{"compound": "polar orthorhombic (Pca21) Hf0.5Zr0.5O2 with Ti on 12.5% of the cation sites", "system": "clamped to the polar phase's (001) plane at -2% biaxial strain, in its own lowest orientation, one quasi-random Hf14Zr14Ti4O64 cell", "method": "HSE06 on r²SCAN+rVV10 geometries", "remark": "not checked against measurements", "theoretical band gap (counting any defect levels) [eV]": 4.63}
{"compound": "rock salt Al0.75Sc0.25N with As on 2.08% of the anion sites", "system": "stress-free, one quasi-random Al36Sc12N47As cell", "method": "r²SCAN", "remark": "the same calculation in HSE06 missed its lab check", "theoretical band gap (counting any defect levels) [eV]": 1.92}
{"compound": "wurtzite ZnS doped with 33.3% Mg on the cation sites", "system": "stress-free, one quasi-random Zn32Mg16S48 cell", "method": "HSE06 on r²SCAN+rVV10 geometries", "remark": "this method missed its lab check", "theoretical band gap (counting any defect levels) [eV]": 3.80}
{"compound": "vacancy-compensated Ba-doped Pca2₁ Hf₀.₅Zr₀.₅O₂, Ba on 3.12% of cation sites and vacancies on 1.56% of O sites", "system": "clamped to the polar phase's (001) plane at +1% biaxial strain, in its own lowest orientation, one quasi-random Zr16Hf15BaO63 cell", "method": "GGA-PBEsol", "remark": "not checked against measurements", "theoretical band gap (counting any defect levels) [eV]": 3.79}